First-principles data

Crystal; Theory; Remark; ε(0)
glassy Ge₃₀Te₂₆S₂₄Se₂₀; DFT (r2SCAN); a learned potential made the glass; 11.5
amorphous Hf85Si10Ta5 oxide; DFT (r2SCAN); a learned potential made the glass; 18.7
amorphous Hf53Al47 oxynitride with 20% N; DFT (r2SCAN); a learned potential made the glass; 16.0
amorphous Al28Si27K25B20 oxide; DFT (r2SCAN); a learned potential made the glass; 5.77
glassy 73SnO₂–27ZnO (mol%); DFT (r2SCAN); a learned potential made the glass; 15.1
amorphous Hf63Zr23Ti9Al5 oxide; DFT (r2SCAN); a learned potential made the glass; 20.1
amorphous Ge26Sb12Se43S19; DFT (r2SCAN); a learned potential made the glass; 12.1
glassy Si₀.₆₈Ca₀.₃₂O₀.₅₁₇N₀.₇₇₅; DFT (r2SCAN); a learned potential made the glass; 10.1